{"compound": "rhombohedral AsSY2", "space_group": "R-3m", "method": "r²SCAN", "total magnetic moment per atom [μB per atom]": 0.0}
{"compound": "AuTh4Se3", "space_group": "I4/mmm", "method": "r2SCAN+rVV10", "total magnetic moment per atom [μB per atom]": 0.0}